Calculated properties

## aqueous [WF4(H2O)2], octahedral, triplet
ωB97M-V/SMD//B3LYP-D4 with no outer waters results
partial charge on W from IAO population analysis: 1.93 e
average intrinsic atomic orbital (IAO) charge per F ligand: -0.60 e
average IAO charge per water ligand: 0.23 e
max q_IAO(H): 0.452 e
spin population on W: 1.80